* amorphous SiO2 with 4.1 OH per nm², butylamine adsorbed, 1.45 nm² cell, gas at 10 Pa: transition-state theory on HSE06-D3(BJ)//r2SCAN+rVV10 (remark: not checked against measurements; one patch of a glass that a learned potential made; the slab has a lower form) log10 θ_eq of the intact molecule at 250 °C, neglecting reactions -1.4
* a-Si3N4 surface bearing 4.3 NH2 groups and 4.3 NH groups per nm², (cyclopentadienyl)tris(dimethylamido)hafnium adsorbed on a full inhibitor layer of 2,2,6,6-tetramethyl-3,5-heptanedione (enol) (bound by Hthd + NH2* → C11H19O2* + NH3; 1.7 per nm²), surface cell area 1.16 nm², p = 10 Pa: transition-state theory on rev-vdW-DF2//r2SCAN+rVV10 (remark: not checked against measurements; one patch of a glass that a learned potential made; the slab has a lower form; with estimated vibrations) log10 θ_eq of the intact molecule at 250 °C, neglecting reactions -9.6
* bare W(110), Mo(CO)6 adsorbed on a full inhibitor layer of pyridine (bound by pyridine → C5H4N* + ½ H2; 4.7 per nm²), 1.48 nm² cell, gas at 10 Pa: transition-state theory on r2SCAN+rVV10 (remark: not checked against measurements; with estimated vibrations) log10 θ_eq of the intact molecule at 250 °C, neglecting reactions -9.1
* bare Ru(0001) slab, tricarbonyl(trimethylenemethane)ruthenium adsorbed on a full inhibitor layer of butanethiol (bound by BuSH → C4H9S* + ½ H2; 5.7 per nm²), surface cell area 1.57 nm², p = 10 Pa: transition-state theory on optB88-vdW//r2SCAN+rVV10 (remark: not checked against measurements; with estimated vibrations) log10 θ_eq of the intact molecule at 250 °C, neglecting reactions -9.6